Computed values

Cr<sub>2</sub>TaZrO<sub>8</sub> [#65], neutral Cr vacancy, simulation box of 24 atoms | r²SCAN | near-Fermi-level density of states (DOS, window half-width ≈ 0.4 eV) 0.207 states/eV per atom | spin polarisation of the electronic states near the Fermi level 99.62 % | total magnetization of the cell 4 μ_B | largest on-site spin moment 2.133 μ_B
VPt3 [Pm-3m], Ir substituting for Pt, 1 in 24 | optPBE-vdW | near-Fermi-level density of states (DOS, window half-width ≈ 0.4 eV) 1.058 states/eV per atom | spin polarisation of the electronic states near the Fermi level 61.72 % | total magnetization of the cell 9.409 μ_B | largest on-site spin moment 1.413 μ_B
TaZr<sub>5</sub>AsN<sub>5</sub> [#1], middle impurity pair | r²SCAN+SOC | near-Fermi-level density of states (DOS, window half-width ≈ 0.4 eV) 0.321 states/eV per atom
TaZrC<sub>2</sub> [#166], neutral interstitial B, simulation box of 32 atoms | PBEsol | near-Fermi-level density of states (DOS, window half-width ≈ 0.4 eV) 0.277 states/eV per atom
ZnNiPtHf [#119] | r²SCAN+SOC | near-Fermi-level density of states (DOS, window half-width ≈ 0.4 eV) 0.430 states/eV per atom
Ti4Cu2O [Fd-3m], Hf substituting for Ti (6-fold site), 1 in 16 | LDA | near-Fermi-level density of states (DOS, window half-width ≈ 0.4 eV) 0.975 states/eV per atom | total magnetization of the cell 0.001 μ_B | largest on-site spin moment 0.000 μ_B
Sc2SeS [P63/mmc], neutral S vacancy, 32-atom cell | HSE03 (remark: doubtful: the average over energy may be far from the value at the Fermi level itself, and can even change the other way) | near-Fermi-level density of states (DOS, window half-width ≈ 0.4 eV) 0.402 states/eV per atom
La2Pd3AgGe4 [C222], Ga substituting for Ge (site 1 of 3), 1 in 12 | PBEsol | near-Fermi-level density of states (DOS, window half-width ≈ 0.4 eV) 0.490 states/eV per atom
NbRh [P4/mmm], Bi substituting for Nb, 1 in 16 | HSE06 | near-Fermi-level density of states (DOS, window half-width ≈ 0.4 eV) 0.651 states/eV per atom
YAsTe [#129], neutral As-on-Te antisite defect, simulation box of 48 atoms | MS-PBEl (remark: doubtful: the cells may differ in a second way, such as a distortion that only some of them made, so their differences needn't come from the stated change) | near-Fermi-level density of states (DOS, window half-width ≈ 0.4 eV) 0.291 states/eV per atom
ScRu6P4 [P-6m2], neutral H interstitial, 33-atom cell | HSE06 | near-Fermi-level density of states (DOS, window half-width ≈ 0.4 eV) 0.275 states/eV per atom
GaPtU [#189] | HSE06 | near-Fermi-level density of states (DOS, window half-width ≈ 0.4 eV) 0.435 states/eV per atom | spin polarisation of the electronic states near the Fermi level 12.98 % | largest on-site spin moment 2.134 μ_B
Cr2MnPd9 [P4/mmm] | r²SCAN | near-Fermi-level density of states (DOS, window half-width ≈ 0.4 eV) 1.150 states/eV per atom | spin polarisation of the electronic states near the Fermi level 30.72 % | largest on-site spin moment 4.315 μ_B
Ag<sub>4</sub>PdSr [#187] | r²SCAN | near-Fermi-level density of states (DOS, window half-width ≈ 0.4 eV) 0.290 states/eV per atom
Cu<sub>3</sub>Ni [#139], neutral Ni vacancy, simulation box of 32 atoms | r²SCAN | near-Fermi-level density of states (DOS, window half-width ≈ 0.4 eV) 0.516 states/eV per atom
SrCaMg2Ag4 [Pmm2] | HSE06 | near-Fermi-level density of states (DOS, window half-width ≈ 0.4 eV) 0.396 states/eV per atom
Al<sub>6</sub>Rh<sub>5</sub>Ru [#71], Sn at the Al position (next to 6 Rh and 2 Ru), substitution level 1/12 | HISS (remark: doubtful) | near-Fermi-level density of states (DOS, window half-width ≈ 0.4 eV) 0.145 states/eV per atom
L12 TiAl3 [Pm-3m], Ni substituting for Al, 1 in 24 | r²SCAN+rVV10 | near-Fermi-level density of states (DOS, window half-width ≈ 0.4 eV) 0.457 states/eV per atom
Zn<sub>9</sub>Ca<sub>2</sub>Sr [#12], Mg at the Zn position (site 3 of 3), substitution level 1/27 | PBEsol | near-Fermi-level density of states (DOS, window half-width ≈ 0.4 eV) 0.432 states/eV per atom
NiAg2Cu3Ir [Cm] | r²SCAN | near-Fermi-level density of states (DOS, window half-width ≈ 0.4 eV) 0.873 states/eV per atom | enthalpy of mixing ΔH<sub>mix</sub> from the Cm end members NiAg<sub>2</sub>Cu<sub>4</sub> and NiAg<sub>2</sub>Ir<sub>4</sub> 55.32 meV/atom
GaNb<sub>4</sub>C<sub>2</sub>P [#187], Sn at the Ga position, substitution level 1/4 | r²SCAN | near-Fermi-level density of states (DOS, window half-width ≈ 0.4 eV) 0.383 states/eV per atom
AlTaZrC [#186], O at the C position, with 12.5% oxygen | LDA | near-Fermi-level density of states (DOS, window half-width ≈ 0.4 eV) 0.345 states/eV per atom
Mn<sub>2</sub>Cr<sub>3</sub>V<sub>3</sub> [#47], Sn at the Cr position (next to 2 Cr and 6 V), substitution level 1/12 | HSE06 | near-Fermi-level density of states (DOS, window half-width ≈ 0.4 eV) 0.296 states/eV per atom
Mg4Pd3Au [R-3m], neutral Pd vacancy (site 2 of 2), 32-atom cell | r²SCAN | near-Fermi-level density of states (DOS, window half-width ≈ 0.4 eV) 0.341 states/eV per atom